Simulation summary

[r2SCAN meta-GGA] yavapaiite-type BaGe(PO4)2, at 600 K: intragrain lattice thermal conductivity along a for a grain size of 100 nm = 1.6 W/m·K, lattice thermal conductivity κ_L of an individual 100 nm crystallite along the b axis = 2.5 W/m·K, intragrain lattice thermal conductivity along c for a grain size of 100 nm = 1.2 W/m·K